{"formula": "barium praseodymium nickel oxide BaPr2NiO5", "sg": "#71", "xc": "r2SCAN meta-GGA", "shear modulus G [GPa]": 60, "modulus of elasticity [GPa]": 155}
{"formula": "intermetallic ScNiZn", "sg": "#63", "xc": "r2SCAN meta-GGA", "shear modulus G [GPa]": 52, "modulus of elasticity [GPa]": 136}
{"formula": "strontium niobium oxide Sr4Nb5O15", "sg": "#15", "xc": "r2SCAN meta-GGA", "shear modulus G [GPa]": 91, "modulus of elasticity [GPa]": 234}
{"formula": "Mn5SnCl12", "sg": "C2/m", "xc": "r2SCAN+U+rVV10", "shear modulus G [GPa]": 12, "modulus of elasticity [GPa]": 30}
{"formula": "HfNi3P2", "sg": "C2/m", "xc": "r2SCAN meta-GGA", "shear modulus G [GPa]": 82, "modulus of elasticity [GPa]": 218}
{"formula": "wurtz-kesterite Li2ZnSnSe4", "xc": "r2SCAN meta-GGA", "shear modulus G [GPa]": 16, "modulus of elasticity [GPa]": 42}
{"formula": "Rb2Sn2(NH3)", "sg": "#14", "xc": "r2SCAN+rVV10", "shear modulus G [GPa]": 7, "modulus of elasticity [GPa]": 18}
{"formula": "Th31Zr", "sg": "Pm-3m", "xc": "DFT (PBEsol)", "shear modulus G [GPa]": 43, "modulus of elasticity [GPa]": 104}
{"formula": "Cr3GeN", "sg": "#113", "xc": "DFT (PBEsol)", "shear modulus G [GPa]": 109, "modulus of elasticity [GPa]": 283}
{"formula": "BiCuP2Se6", "sg": "#148", "xc": "r2SCAN+rVV10", "shear modulus G [GPa]": 15, "modulus of elasticity [GPa]": 38}
{"formula": "intermetallic FeNi5", "sg": "#12", "xc": "r2SCAN meta-GGA", "shear modulus G [GPa]": 99, "modulus of elasticity [GPa]": 257}
{"formula": "tantalum tungsten germanide Ta24W7Ge", "sg": "#225", "xc": "r2SCAN meta-GGA", "shear modulus G [GPa]": 67, "modulus of elasticity [GPa]": 182}
{"formula": "MgCdGe2As4", "sg": "#82", "xc": "r2SCAN meta-GGA", "shear modulus G [GPa]": 30, "modulus of elasticity [GPa]": 78}
{"formula": "palladium platinum sulfide PdPt31S32", "sg": "#71", "xc": "r2SCAN meta-GGA", "shear modulus G [GPa]": 35, "modulus of elasticity [GPa]": 98}
{"formula": "intermetallic Ir3Ag7", "sg": "#65", "xc": "r2SCAN meta-GGA", "shear modulus G [GPa]": 32, "modulus of elasticity [GPa]": 90}
{"formula": "Hg2ZnTe3", "sg": "Cc", "xc": "r2SCAN+rVV10", "shear modulus G [GPa]": 17, "modulus of elasticity [GPa]": 44}
{"formula": "AgCd8Zn3Te12", "sg": "P1", "xc": "r2SCAN meta-GGA", "shear modulus G [GPa]": 12, "modulus of elasticity [GPa]": 34}
{"formula": "calcium thorium arsenide CaTh3As4", "sg": "#221", "xc": "r2SCAN meta-GGA", "shear modulus G [GPa]": 51, "modulus of elasticity [GPa]": 130}
{"formula": "intermetallic MgTiGa2", "sg": "#123", "xc": "r2SCAN meta-GGA", "shear modulus G [GPa]": 39, "modulus of elasticity [GPa]": 102}
{"formula": "Y2Al3Si", "sg": "Pmm2", "xc": "r2SCAN meta-GGA", "shear modulus G [GPa]": 50, "modulus of elasticity [GPa]": 123}
{"formula": "Rb2Mo(O2)4", "sg": "P21/c", "xc": "r2SCAN+rVV10", "shear modulus G [GPa]": 12, "modulus of elasticity [GPa]": 32}
{"formula": "silver tin telluride Ag3SnTe4", "sg": "#121", "xc": "r2SCAN+rVV10", "shear modulus G [GPa]": 9, "modulus of elasticity [GPa]": 25}
{"formula": "hafnium zirconium titanium phosphide HfZrTi2P2", "sg": "#107", "xc": "r2SCAN meta-GGA", "shear modulus G [GPa]": 94, "modulus of elasticity [GPa]": 236}
{"formula": "terbium zinc selenide Tb4ZnSe3", "sg": "#139", "xc": "r2SCAN meta-GGA", "shear modulus G [GPa]": 45, "modulus of elasticity [GPa]": 114}
{"formula": "BaSn2S5", "sg": "Pccn", "xc": "r2SCAN meta-GGA", "shear modulus G [GPa]": 19, "modulus of elasticity [GPa]": 47}
{"formula": "Sc4Rh7Ge6", "sg": "Im-3m", "xc": "r2SCAN meta-GGA", "shear modulus G [GPa]": 93, "modulus of elasticity [GPa]": 235}
{"formula": "intermetallic Ru3Rh", "sg": "#194", "xc": "r2SCAN meta-GGA", "shear modulus G [GPa]": 177, "modulus of elasticity [GPa]": 450}
{"formula": "vanadium antimonide V2Sb", "sg": "#139", "xc": "r2SCAN meta-GGA", "shear modulus G [GPa]": 55, "modulus of elasticity [GPa]": 136}
{"formula": "scandium indium telluride Sc2InTe", "sg": "#194", "xc": "r2SCAN+rVV10", "shear modulus G [GPa]": 32, "modulus of elasticity [GPa]": 82}
{"formula": "intermetallic Zr3Mn2Ni4", "sg": "#2", "xc": "r2SCAN meta-GGA", "shear modulus G [GPa]": 82, "modulus of elasticity [GPa]": 206}
{"formula": "scandium zirconium oxide Sc2Zr5O13", "sg": "#146", "xc": "r2SCAN meta-GGA", "shear modulus G [GPa]": 100, "modulus of elasticity [GPa]": 259}
{"formula": "C15 ScAl2", "xc": "r2SCAN+rVV10", "shear modulus G [GPa]": 81, "modulus of elasticity [GPa]": 190}